substitutional fluorine impurity (F_O) in amorphous In-Ga-Zn-O of composition In:Ga:Zn = 5:1:6, averaged over sites, EF = CBM, ½F2 and ½O2 references
functional: DD-PBE0
remark: a learned potential made the glass; not checked against measurements; some sites trap no further electrons
formation energy (charge +1): -0.98 eV

Ni(CH2CHCH) adsorbed on the mixed aluminum/nickel-terminated (110) face of NiAl already carrying 12.8 aluminum adatoms per square nanometer, 0.94 nm² surface supercell
functional: r²SCAN+rVV10//rev-vdW-DF2
remark: the same calculation in rev-vdW-DF2 missed its lab check on clean surfaces
formation energy (against Ni(s), CH4(g) and H2(g)): 2.66 eV
change in adsorption energy from the clean surface (positive if weaker): -1.55 eV

substitutional nitrogen impurity (N_O) in amorphous In-Ga-Zn-O of composition In:Ga:Zn = 4:2:3, O site, pre-defect bonds to In of 2.07/2.10/2.17 Å, EF = EC, vs. ½N2 and ½O2
functional: HISS
remark: a learned potential made the glass; not checked against measurements, and a related check on crystals missed; one site in one model
formation energy (charge +1): 5.79 eV
formation energy (charge -1): 4.24 eV

Co(CH3NC(CH3)NCH2)* on Co/Si-terminated CoSi(100)
functional: rev-vdW-DF2
remark: this method missed its lab check
formation energy (against Co(s), CH4(g), NH3(g) and H2(g)): 3.93 eV

CH3N adsorbed on the Al/Rh-terminated RhAl(110) surface
functional: rev-vdW-DF2
remark: this method missed its lab check
formation energy (against CH4(g), NH3(g) and H2(g)): 0.67 eV

single N2 molecule in an interstitial position in amorphous InGaZnO4 cooled from the melt at 270 K/ps, void-adjacent site where it sits as molecular N2 in charge state 0, one N bonded to In at 2.62 Å and the other to no metal, EF at the CBM, relative to N2 gas
functional: DD-PBE0
remark: a learned potential made the glass; not checked against measurements; without dispersion; one site in one model
formation energy (charge 0): 0.63 eV

interstitial H near the interface of Hf0.5Zr0.5O2/SiO2 on Si(001), 6.5 Å into the Si from interface 1, the upper (001) face of Si against SiO2, bonded to 2 Si at charge +1, bonded to 1 Si at charge -1, Fermi level at the VBM of Si, against H2 molecules
functional: HISS
remark: one site in one model; its depth differs with its charge; not checked against measurements
formation energy (charge +1): 0.66 eV

CH3CH(CH2)CH3 adsorbed on Al-terminated theta-CuAl2(001)
functional: RPBE//rev-vdW-DF2
remark: the same calculation in rev-vdW-DF2 missed its lab check
formation energy (against CH4(g) and H2(g)): 2.99 eV

atomic Si adsorbed on Si-terminated CoSi2(111) precovered with 16.1 Si per nm², 1.12 nm² cell
functional: optB88-vdW//rev-vdW-DF2
remark: the same calculation in rev-vdW-DF2 missed its lab check on clean surfaces
formation energy (against SiH4(g) and H2(g)): 0.39 eV
change in adsorption energy from the clean surface (positive if weaker): 0.46 eV

N_O in amorphous In-Zn oxide (In:Zn = 5:1), EF at CBM, vs. ½N2 and ½O2, original O-site coordination: 1 Zn (2.07 Å) + 3 In (2.16, 2.19, 2.33 Å)
functional: HISS
remark: a learned potential made the glass; not checked against measurements, and a related check on crystals missed; one site in one model; includes a lasting rearrangement of the glass
formation energy (charge +1): 5.62 eV

H interstitial in amorphous In-Ga-O (In:Ga = 3:1), averaged over sites, EF = CBM, ½H2 reference
functional: HISS
remark: a learned potential made the glass; not checked against measurements
formation energy (charge +1): -0.60 eV

SiHI2 adsorbed on Ru/Si-terminated CsCl-type RuSi(110)
functional: r²SCAN+rVV10//rev-vdW-DF2
remark: the same calculation in rev-vdW-DF2 missed its lab check
formation energy (against HI(g), SiH4(g) and H2(g)): -3.64 eV

tmm adsorbed on Mo/N-terminated β-Mo2N(001), tmm: trimethylenemethane
functional: RPBE//rev-vdW-DF2
remark: the same calculation in rev-vdW-DF2 missed its lab check; the program warned about an electronic state
formation energy (against CH4(g) and H2(g)): 3.61 eV

Mo(321) with adsorbed cyclo-CH2CHCHCHCHCH
functional: r²SCAN+rVV10//rev-vdW-DF2
remark: the same calculation in rev-vdW-DF2 missed its lab check
formation energy (against CH4(g) and H2(g)): 4.36 eV

V_N near the SiO2/Si3N4 interface, 3.6 Å from interface 2 on the amorphous Si3N4 side, bonded to 3 Si atoms, EF at the valence-band top of amorphous Si3N4, relative to molecular N2
functional: HSE06
remark: one site in one model; not converged with the cell's size; not checked against measurements
formation energy (charge +1): 2.26 eV

cyclo[C(C(C)(CH3))CHCHC(CH)CHCH] adsorbed on Ru(10-11)
functional: r²SCAN+rVV10//rev-vdW-DF2
remark: the same calculation in rev-vdW-DF2 missed its lab check
formation energy (against CH4(g) and H2(g)): 8.28 eV

adsorbed SiH2I on the Ni/Si-terminated (111) surface of NiSi at a cyclopentadienyl precoverage of 1.9 nm⁻², 1.54 nm² surface supercell
functional: optB88-vdW//rev-vdW-DF2
remark: the same calculation in rev-vdW-DF2 missed its lab check on clean surfaces
formation energy (against SiH4(g), HI(g) and H2(g)): -1.98 eV

O interstitial in amorphous In-Zn-O (In:Zn = 2:1), Fermi level at the CBM, chemical potential set by ½O2, site forming a peroxide-type O–O dimer in the 0 charge state, one atom with bond lengths of 2.08 Å to Zn and 2.18 and 2.44 Å to In, the other 2.26 and 2.27 Å to In
functional: DD-PBE0
remark: a learned potential made the glass; not checked against measurements, and a related check on crystals missed; one site in one model
formation energy (charge 0): 1.19 eV

interstitial Cl in amorphous In-Ga oxide (In:Ga = 1:2), at a site where it rests at charge -1 as a chloride ion, with Cl bonded to Ga at 2.47 Å, In at 2.50 Å, Fermi level at the conduction band minimum, against ½Cl2
functional: DD-PBE0
remark: a learned potential made the glass; not checked against measurements; one site in one model
formation energy (charge -1): -0.85 eV

CH3C(C)OH adsorbed on Rh(111)
functional: RPBE//rev-vdW-DF2
remark: the same calculation in rev-vdW-DF2 missed its lab check
formation energy (against CH4(g), H2O(g) and H2(g)): 3.62 eV

Ni(CH3CH(CH3)NCHCNCH(CH3)CH3)(iPr-dad) adsorbed on Si-terminated NiSi2(111), iPr-dad: 1,4-diisopropyl-1,4-diazabutadiene
functional: optB88-vdW//rev-vdW-DF2
remark: the same calculation in rev-vdW-DF2 missed its lab check
formation energy (against Ni(s), CH4(g), NH3(g) and H2(g)): 12.13 eV

O at an interstitial site in amorphous In-Ga-Zn oxide (In:Ga:Zn = 2:1:3 at. ratio), at a site where it rests at charge 0 as a peroxide ion, with O bonded to Zn at 1.95 Å, Zn at 2.13 Å, In at 2.24 Å, and O bonded to Zn at 2.02 Å, Ga at 2.16 Å, Zn at 2.47 Å, Fermi level at the conduction band minimum, against ½O2
functional: HSE06 (relaxed in HSE06)
remark: a learned potential made the glass; not checked against measurements, and a related check on crystals missed; one site in one model; includes a lasting rearrangement of the glass
formation energy (charge -2): -0.38 eV

SiClN(CH3)2 adsorbed on Si-terminated hexagonal MoSi2(10-11)
functional: rev-vdW-DF2
remark: this method missed its lab check
formation energy (against CH4(g), NH3(g), SiH4(g), HCl(g) and H2(g)): -0.93 eV

CoH(tmeda)Cl adsorbed on Al/Co-terminated CoAl(110), tmeda: tetramethylethylenediamine
functional: RPBE//rev-vdW-DF2
remark: the same calculation in rev-vdW-DF2 missed its lab check; the program warned about an electronic state; some starts fell apart, so it may be short-lived
formation energy (against Co(s), CH4(g), NH3(g), HCl(g) and H2(g)): 6.08 eV

W(110) with adsorbed CH3C
functional: optB88-vdW//rev-vdW-DF2
remark: the same calculation in rev-vdW-DF2 missed its lab check
formation energy (against CH4(g) and H2(g)): 0.48 eV

adsorbed COOH on Si-terminated Mo3Si(110)
functional: optB88-vdW//rev-vdW-DF2
remark: the same calculation in rev-vdW-DF2 missed its lab check
formation energy (against H2O(g), CH4(g) and H2(g)): 1.30 eV

H interstitial near the Si3N4–Si(001) interface, 1.3 Å into the amorphous Si3N4 from interface 2, bonded to 1 N at charge +1, bonded to 1 Si at charge -1, Fermi level at the VBM of Si, against H2 molecules
functional: HISS
remark: one site in one model; its depth differs with its charge; not checked against measurements
formation energy (charge -1): 1.51 eV

interstitial N2 molecule in 3:2:1 amorphous In-Ga-Zn oxide (ratio In:Ga:Zn), cavity-adjacent site, molecular η¹-N2 when q = 0, terminal N not metal-coordinated, bound N at r(In–N) = 2.63 Å, EC − EF = 0, relative to N2(g)
functional: HSE06 (relaxed in HSE06)
remark: a learned potential made the glass; not checked against measurements; without dispersion; one site in one model
formation energy (charge 0): 1.28 eV

N occupying the oxygen site in a-In2O3, former O site (4 × In, originally 2.10, 2.18, 2.21, 2.22 Å), EF at CB edge, vs. 1/2 N2 and 1/2 O2
functional: HISS
remark: a learned potential made the glass; not checked against measurements, and a related check on crystals missed; a single hole may be bound too weakly; one site in one model
formation energy (charge 0): 4.81 eV

CHCCHCHC adsorbed on Co(0001)
functional: RPBE//rev-vdW-DF2
remark: the same calculation in rev-vdW-DF2 missed its lab check
formation energy (against CH4(g) and H2(g)): 7.09 eV

Cu(111) with adsorbed Al(CH3)
functional: optB88-vdW//rev-vdW-DF2
remark: the same calculation in rev-vdW-DF2 missed its lab check
formation energy (against Al(s), CH4(g) and H2(g)): -0.22 eV

adsorbed CH3CH2CHC on Al-terminated RuAl(100)
functional: RPBE//rev-vdW-DF2
remark: the same calculation in rev-vdW-DF2 missed its lab check
formation energy (against CH4(g) and H2(g)): 5.12 eV